DFT results

formula  system  theory  remark  E$_{a}$(vacancy hop) − E$_{a}$(Ti self-hop), from barrier difference minus vacancy binding [eV]
Pd on Ti's site in amorphous TiB2  mean over sites  PBEsol on r²SCAN geometries  not checked against measurements; a learned potential made the glass; some hops end in hardly any well; some hops differ from the host atom's; sites were chosen for an easy hop of the host's atom  -0.93